Relaxed structures from a DFT study of an adlayer of atomic Al on Al/Cu-terminated θ-CuAl2(101)

They can include metastable forms and reference structures, such as a clean host or a free molecule. Learned potentials proposed many of the starting structures, and made any amorphous part.

A slab (Al72Cu24), relaxed in rev-vdW-DF2 with the first 30 atoms held:
96
Lattice="12.0884 0 0 -3.0221 11.6434 0 0 0 22.5" pbc="T T F"
Al 3.979 2.763 6
Al 10.023 2.763 6
Al 0.957 6.644 6
Al 7.001 6.644 6
Al -2.065 10.525 6
Al 3.979 10.525 6
Cu 0 1.254 6.348
Cu 6.044 1.254 6.348
Cu 3.022 5.135 6.348
Cu 9.066 5.135 6.348
Cu 0 9.016 6.348
Cu 6.044 9.016 6.348
Al 0.957 3.626 6.696
Al 7.001 3.626 6.696
Al 3.979 7.507 6.696
Al 10.023 7.507 6.696
Al 0.957 11.388 6.696
Al 7.001 11.388 6.696
Al 2.065 1.235 7.896
Al 8.11 1.235 7.896
Al -0.957 5.116 7.896
Al 5.088 5.116 7.896
Al 2.065 8.997 7.896
Al 8.11 8.997 7.896
Cu 3.022 3.607 8.244
Cu 9.066 3.607 8.244
Cu 0 7.488 8.244
Cu 6.044 7.488 8.244
Cu 3.022 11.369 8.244
Cu 9.066 11.369 8.244
Al 5.099 2.099 8.582
Al 11.101 2.071 8.608
Al 2.051 5.964 8.576
Al 8.132 5.976 8.582
Al -0.993 9.828 8.586
Al 5.101 9.869 8.574
Al 0.941 3.596 9.714
Al 3.986 7.461 9.691
Al 0.943 11.322 9.729
Al 7.017 3.568 9.799
Al 10.04 7.454 9.838
Al 6.993 11.353 9.793
Cu 3.032 2.029 10.098
Cu 6.1 5.91 10.112
Cu 3.043 9.828 10.122
Cu 9.055 2.042 10.189
Cu 0.014 5.949 10.169
Cu 9.066 9.792 10.167
Al 4.026 4.431 10.445
Al 0.948 0.524 10.482
Al 7.027 0.545 10.49
Al 10.064 4.414 10.467
Al 0.97 8.343 10.48
Al 7.076 8.274 10.51
Al 5.106 9.783 11.649
Al 5.053 2.057 11.673
Al 8.141 5.907 11.721
Al 2.062 5.987 11.674
Al -0.96 9.788 11.741
Al 11.073 2.01 11.784
Cu 3.03 0.493 12.046
Cu 3.102 8.244 11.974
Cu 0.088 4.375 12.092
Cu 8.993 0.489 12.24
Al 2.005 2.863 12.151
Cu 6.036 4.437 12.165
Al 5.201 6.877 12.171
Cu 9.12 8.219 12.218
Al 7.979 10.586 12.294
Al 2.081 10.659 12.284
Al 8.075 2.928 12.374
Al -0.844 6.826 12.46
Al 3.804 4.569 13.331
Al 0.865 0.473 13.411
Al 10.118 4.417 13.351
Al 6.782 0.708 13.515
Al 1.196 8.335 13.551
Al 7.09 8.338 13.775
Al 5.818 3.049 14.343
Al 4.194 8.191 14.255
Al 0.206 10.954 14.281
Al 0.194 2.928 14.368
Al 1.377 5.367 14.42
Al -1.901 9.175 14.425
Al 5.602 10.583 14.37
Al 9.882 1.569 14.493
Al 2.936 2.167 14.537
Al 6.286 5.795 14.531
Al 9.031 6.569 14.491
Al 8.311 3.722 15.145
Al 2.813 10.345 15.137
Al 8.178 10.762 15.077
Al -0.418 7.103 15.369
Al 3.839 5.901 15.691
Al 4.94 1.054 15.911
Al 2.092 7.824 16.122
